Simulation summary

diffusion of the pair of substitutional O and a vacancy on N sites along the Σ13 (31-40) twin boundary in WC-type TaN by r2SCAN (remark: not checked against measurements) → segregation energy from the same defect in bulk TaN (negative if bound) -3.86 eV